First-principles data

Compound; Symmetry; Case; Theory; Remark; Result
orthorhombic intermetallic TiW₂Co; Imm2; -; HSE; -; formation energy from the elements 0.02 eV/atom
hexagonal vanadium oxide (VO₃); P6₃22; -; LDA+U; doubtful; volume 11.1 Å^3/atom
HgCd5S3Se3; P3m1; -; LDA; -; volume 25.5 Å^3/atom
monoclinic tin tantalum niobium oxide (SnTaNbO₆); Cm; biaxially strained by -1% in the (001) plane; HSE; -; "lattice constant a 9.850 Å; unit-cell parameter b 3.800 Å; unit-cell edge length c 7.790 Å; crystal density 6.011 g/cm^3; average nearest-neighbour interatomic distance 1.890 Å; shortest bond length from Sn to its first coordination sphere 2.148 Å"